DFT results

At the HSE06 hybrid DFT level, an In-for-Bi substitution in a sheet of Pd5BiSe2 (1 out of 4) (remark: doubtful) shows a substitution energy of -0.86 eV. According to HSE06 hybrid DFT, a neutral Mo-on-Mn antisite in V2MoMn (P4/mmm) (32-atom cell) has a density of states within about 0.4 eV of the Fermi level of 0.474 states/eV per atom. According to HSE06 hybrid DFT, a (110)-oriented slab of Y5Te (thickness ≈ 13 Å, La substituted for the outermost Y) has a work function of 2.81 eV. At the HSE06+D3 level, a two-dimensional (2D) nanosheet of monoclinic ordered InSe0.75S0.25 (Pm, #6) (thickness of 2 layers) shows a theoretical band gap of 1.94 eV. According to r2SCAN meta-GGA, a neutral Zn antisite on the Mg site (next to 8 Au and 4 Zn) in tetragonal Mg2PdAu4Zn (P4/mmm, #123) (32-site supercell) has a density of states within about 0.4 eV of the Fermi level of 0.289 states/eV per atom. According to HSE06 hybrid DFT, Au substituting for Pt in Ca3Pt2Ga4 (C2/m) (1 in 6) has a density of states within about 0.4 eV of the Fermi level of 0.398 states/eV per atom. At the r²SCAN+SOC level, the (110) surface of Cs2Hg3Ge2S8 (P-1) (8.0 Å film) (remark: doubtful: it includes the strain energy of another functional's geometry) shows a surface energy of 0.24 J/m². According to r2SCAN meta-GGA, a neutral vacancy on the Pt sublattice in rhombohedral Sr2PtPd3 (R-3m, #166) (24-site supercell) has a density of states within about 0.4 eV of the Fermi level of 0.392 states/eV per atom.